DFT results

| crystal | system | method | remark | binding energy Eb of the oxygen 1s level with respect to the vacuum level of the surface without adsorbates (calibrated to one measured line) [eV] | XPS chemical shift of O 1s from the substrate component [eV] | initial-state O 1s chemical shift referenced to the substrate signal [eV] | core-hole screening contribution to the O 1s BE shift relative to the substrate signal [eV] |
|---|---|---|---|---|---|---|---|
| SiO2(101) (α-cristobalite, single SiOH: 4.9 nm⁻²) | surface O atom (bonded to H and Si, and to Hf of the adsorbate; level with the adsorbate-free surface's top heavy atom) beside the adsorbed product of the step O-HfCl3* + iPrOH → O-HfCl2(OiPr)* + HCl (earlier: HfCl4 binds at O-H and loses Cl as HCl), adsorption density 0.61 nm⁻² | r²SCAN ΔSCF on r²SCAN+rVV10 geometries | its lab check passed, but had no case like this; the product may have lower forms | 539.24 | 1.27 | 1.09 | 0.18 |